Computed values

We ran r2SCAN on r2SCAN+rVV10 geometries on one Ar atom in amorphous phase of AlN (at one cell's bottleneck, centred 1.41 Å from the nearest atom of the undisturbed glass, closest contact Ar to Al 2.11 Å) (remark: not checked against measurements; a learned potential made the glass; bonds of the glass change; one of the path's saddles is unconfirmed, so the barrier may be too low; a lower path may be missing) and found that its gas permeation barrier, taken as the maximum insertion energy along the easiest path through the glass with respect to the free gas is 6.88 eV and its energy barrier for diffusion along the easiest path through the glass (highest point minus lowest-energy site) is 4.94 eV. We ran PBEsol (partly with r2SCAN force constants) + T-matrix and Boltzmann transport on Hf on Si's site in 4H-SiC (P63mc) (4H polytype, quasi-cubic (k) Si site, neutral, 1e20 defects/cm³, averaged over directions) (remark: the same calculation in r2SCAN missed its lab check; from a small supercell, whose images affect the defect strongly) and found that its lattice thermal conductivity at 300 K with a boundary scattering length of 20 nm is 25.2 W m⁻¹ K⁻¹, its lattice thermal conductivity at 300 K with a boundary scattering length of 100 nm is 52.6 W m⁻¹ K⁻¹ and its lattice thermal conductivity at 300 K with a boundary scattering length of 1000 nm is 78.5 W m⁻¹ K⁻¹. When an O atom (bonded to 1 In, 1 Ga and 2 Zn; 3.59 Å from the defect) at interstitial H (charge -1; as a hydroxyl; nearest metals Zn at 2.5 Å, Ga at 2.6 Å, Zn at 2.6 Å, Ga at 2.8 Å and In at 2.8 Å) in a-InGaZnO<sub>4</sub> cooled at a rate of 270 × 10¹² K/s is calculated with LAK on r2SCAN geometries (remark: such values missed their lab check; a learned potential made the glass; it may ionize in a larger cell; metals trap two of the electrons, and in HSE06 such forms are almost never as stable as charge +1), the ¹⁷O quadrupolar coupling constant C_Q is 3.61 MHz. We ran r2SCAN-D4//ωB97X-D3(BJ) on the gas-phase dissociative ionization e⁻ + MoBr2(CO)3 → MoBr2(CO)2⁺ + CO + 2 e⁻ (remark: not checked against measurements; a ground state's spin is unsure) and found that its thermodynamic threshold energy at 0 K is 9.47 eV. When Si at the (10-12)[1-210] symmetric tilt grain boundary in hcp Ru (substituting for Ru 2.9 Å from the boundary plane, one solute atom per 0.69 nm²) is calculated with r2SCAN (remark: this method missed its lab check), the E<sub>seg</sub> relative to a substitutional site in bulk Ru (negative if bound) is -0.31 eV. When the reaction [C2H3O2]* + MoOF4 → F* + [C2H3O2]MoOF3 at a full inhibitor layer of acetic acid (bound by AcOH + OH* → C2H3O2* + H2O; 3.4 per nm²), less one molecule per cell, on amorphous SiO<sub>2</sub> with 4.1 OH/nm² (1.45 nm² cell, gas at 10 Pa) is calculated with transition-state theory on HSE06-D3(BJ)//r2SCAN+rVV10 (remark: not checked against measurements; from a constrained structure, not a true saddle; one patch of a glass that a learned potential made; the slab has a lower form; with estimated vibrations), the Arrhenius activation energy at 400 °C, relative to the adsorbed state is 0.78 eV, the log10 of the surface reaction rate constant relative to the adsorbed state, k in s⁻¹, T = 400 °C is 7.4, the log10 of the reverse rate constant in s⁻¹ at 400 °C is 7.7 and the log10 of the probability of reaction per gas-surface collision at 400 °C is -3.2. We ran r2SCAN on a substitutional F impurity at the O site neighboring a H interstitial in monoclinic Ga<sub>2</sub>O<sub>3</sub> (charge 0, at a 3-fold site of O, C1 symmetry, atom: the defect's H, with 2 Ga as neighbours) and found that its maximum eigenvalue of the atom's 3×3 on-site Hessian block (all other atoms frozen) is 12.2 eV/Å², its middle eigenvalue of the on-site force-constant matrix with all other atoms held fixed is 6.39 eV/Å², its on-site IFC (softest axis, other atoms fixed) is 3.74 eV/Å² and its H − D isotopic difference in harmonic zero-point vibrational energy (ZPVE) is 74 meV. When the (-131) twin boundary in the monoclinic phase of HfO<sub>2</sub> is calculated with PBEsol (remark: from thin grains and few k-points, so it can be tenths of an eV off), the highest filled level measured from the bulk valence band maximum is -0.04 eV and the lowest empty level relative to the bulk CBM is 0.14 eV. When SnPtLa (P-62m, #189) (r2SCAN structure) is calculated with r2SCAN + Boltzmann transport with a constant mean free path (remark: not checked against measurements), the orbital MR (B ⊥ I, Bλ = 100 T nm, three-axis average) is 1.2 %, the orbital MR (B ⊥ I, Bλ = 1000 T nm, three-axis average) is 51 %, the ordinary (orbital) longitudinal magnetoresistance averaged over three axes at a field–mean-free-path product of 100 T nm is 0.26 % and the ordinary (orbital) longitudinal magnetoresistance averaged over three axes at a field–mean-free-path product of 1000 T nm is 5.3 %. We ran transition-state theory on ωB97M-V//r2SCAN+rVV10 on the reaction C2H4(g) → C2H4* (addition to dangling bonds; one C atom bonds to the bare site) at a bare C atom on otherwise H-covered diamond(001)-2×1 (a neighbouring C bears H, 1.01 nm² cell) (remark: r2SCAN+rVV10 missed its lab check on barriers) and found that its log10 r (r in s⁻¹ per free site), from the gas phase at 1 Torr and 700 °C is 2.1, its log10 r (r in s⁻¹ per free site), from the gas phase at 1 Torr and 900 °C is 2.3 and its log10 r (r in s⁻¹ per free site), from the gas phase at 1 Torr and 1100 °C is 2.4. We ran r2SCAN with a full core hole on an O atom (neighbours In at 2.08 Å (which has 6 O), In at 2.17 Å (5 O), In at 2.18 Å (4 O); 2.82 Å from the defect) at an O vacancy (charge 0; the missing O was bonded to 3 In; nearest metals In at 1.9 Å, In at 1.9 Å, In at 2.0 Å, Ga at 3.5 Å and In at 3.8 Å) in a-InGaZnO (In:Ga:Zn = 3:1:1) (1 eV broadening, energy scale calibrated to ZnO's measured peak) (remark: such values missed their lab check; a learned potential made the glass) and found that its oxygen K-edge photoabsorption onset (defined by σ reaching 0.25 Mb) is 530.22 eV, its O K-edge XAS centroid (528–548 eV) is 538.27 eV, its X-ray absorption peak energy E<sub>p</sub> (O K edge, 1st of 4 peaks) is 532.3 eV, its O K-edge XAS peak position (peak 2 of 4) is 538.4 eV, its O K-edge XANES peak position (peak 3 of 4) is 542.1 eV and its O K-edge XAS peak position (4th of 4 peaks) is 545.1 eV. When Re on Mo's site in 2H-MoS2 (P63/mmc) (with the pure elements as reservoirs) is calculated with rev-vdW-DF2 with HSE06 band edges (remark: not checked against measurements), the formation energy for E<sub>F</sub> in the middle of the band gap is 1.63 eV and the favored charge state for the Fermi level at the gap center is 1 e. We ran HSE06 on Ga on As's site in zinc-blende GaAs (F-43m) (charge +1, spin 3/2, about Td symmetry) (remark: the ground state is unsure) and found that its net unpaired spin on all arsenic atoms combined is 1.08 electrons and its net unpaired spin on all gallium atoms combined is 1.92 electrons. When the reaction 2 Ru(tmm)(CO)3(g) + 3 SiH4(g) → Ru2Si3(s) + 4 C2H2(g) + 6 CO(g) + 8 H2(g) (tmm: trimethylenemethane) is calculated with ωB97M(2) with measured sublimation enthalpies and rev-vdW-DF2's formation energy of the solid (remark: the same calculation in ωB97M-V missed its lab check), the ΔH_298K for the reaction is 8.21 eV. We ran LAK + Landauer transport on F at the Σ9 (221)[1-10] symmetric tilt grain boundary in fcc Cu (substituting for Cu, 1.3 solute atoms per nm²) (remark: the same calculation in r2SCAN missed its lab check on pure metals' clean boundaries) and found that its change in specific resistance relative to the clean grain boundary is 0.138 fΩ m², its specific resistance (resistance × area) is 0.391 fΩ m², its mean electron reflection probability is 30.8 % and its areal Landauer conductance is 0.7874 ×10¹⁵ S/m². We ran r2SCAN-D4//ωB97X-D3(BJ) on the H-loss channel forming InFCl⁻ in DEA to gaseous InHFCl (remark: not checked against measurements) and found that its thermodynamic threshold energy at 0 K is -0.37 eV. When the ligand-exchange equilibrium [Ge(OH)<sub>5</sub>]⁻ + C<sub>2</sub>H<sub>2</sub>O<sub>4</sub> ⇌ [Ge(C<sub>2</sub>O<sub>4</sub>)(OH)<sub>3</sub>(H<sub>2</sub>O)]⁻ + H<sub>2</sub>O in water (ligand, in any protonation state: oxalate) is calculated with PBE0-D3(BJ)/SMD//B3LYP-D4 with 12 explicit outer waters (remark: not checked against measurements, and ωB97M-V/SMD's mean absolute error on binding constants is 1.8 log units), the log K at 25 °C is 11.1. We ran ωB97X-D3(BJ) on gaseous GeMe(NH2)2 (name: diamido(methyl)germanium) and found that its Hirshfeld charge on Ge is 0.32 e, its q<sub>Hirshfeld</sub>(CH₃) is -0.08 e, its Hirshfeld q(NH2) per ligand is -0.12 e, its Hirshfeld spin population on the Ge atom is 0.61, its Hirshfeld spin population of the methyl group is 0.13 and its Hirshfeld spin population ρ<sub>s</sub> of each NH₂ ligand is 0.12. When rock salt Zn0.67Mg0.33O with Sn on 2.08% of the cation sites and compensating vacancies on 2.08% of the cation sites (stress-free, one quasi-random Zn30Mg16SnO48 cell) is calculated with r2SCAN+rVV10, the average effective coordination number of Zn is 5.9, the d<sub>mean</sub>(Zn), bond length is 2.125 Å, the average effective coordination number of Mg is 5.9, the d<sub>mean</sub>(Mg), bond length is 2.101 Å, the average effective coordination number of Sn is 5.9 and the d<sub>mean</sub>(Sn), bond length is 2.058 Å. When the etch step F2(g) → F (on a further Ge and a further Si) + F (on a further Si), with the surface's Ge-Si parted (the first reaction of F2 near the Si-Ge back bond of (*Ge)SiF3; once the site has reacted with 2 F2; Ge in place of three of the site's Si neighbours) on F-terminated Si(100)-(2×1), one F per dimer atom (1.18 nm² cell) is calculated with RPBE//r2SCAN+rVV10 (remark: not checked against measurements), the reactant adsorption energy before reaction (negative means binding) is 0.12 eV and the reaction energy with the separated reactants as the zero of energy is -4.92 eV. We ran r2SCAN molecular dynamics on the Si primary knock-on atom (PKA) in Si<sub>3</sub>N<sub>4</sub> (β-Si3N4 structure, bonded to 4 N, 182-atom cell at 0 K, kicked along [0.18 -0.36 0.18 -1], 49° from pointing at a bonded neighbour, on a line that passes 0.8 Å from the Si atom 4.1 Å ahead, one trajectory after a recoil of 67.5 eV) and found that its recoil atom kinetic energy after 3.67 fs is 59.40 eV, its recoil atom kinetic energy after 5.3 fs is 55.56 eV, its recoil atom kinetic energy after 7.56 fs is 52.85 eV, its recoil atom kinetic energy after 11.1 fs is 47.16 eV, its recoil atom kinetic energy after 16.17 fs is 26.20 eV and its recoil atom kinetic energy after 24.57 fs is 3.43 eV. We ran r2SCAN+rVV10 with HSE06 band edges on a Mo interstitial in Te-I (with the pure elements as reservoirs) (remark: an unsure finite-size correction; a lower state may be missing; not checked against measurements) and found that its formation energy for E<sub>F</sub> in the middle of the band gap is 1.83 eV and its favored charge state for the Fermi level at the gap center is 1 e. When Hf(NEtMe)4 adsorbed on bare β-Mo2N(001) (coverage 0.69 per nm², intact) is calculated with r2SCAN+rVV10 (remark: the surface is metastable, as it has a lower form), the adsorption-induced deformation energy of the surface is 0.67 eV, the adsorbate deformation energy is 2.67 eV, the ΔE<sub>int</sub> of the deformed adsorbate and slab is -7.19 eV and the non-local van der Waals contribution to the adsorption energy is -1.68 eV. When the gas-phase reaction Si(NMe2)3(NEtMe) → Si(NMe2)2(NEtMe) + NMe2 is calculated with PBE0-D3(BJ), the initial-state Si-N bond length for the ligand that is lost is 1.721 Å, the total WMBO to the leaving ligand is 0.81, the relaxed force constant of the bond that breaks is 413 N/m, the q<sub>Bader</sub>(leaving ligand) in the reactant is -0.79 e and the D<sub>e</sub> to unrelaxed fragments is 415 kJ mol⁻¹.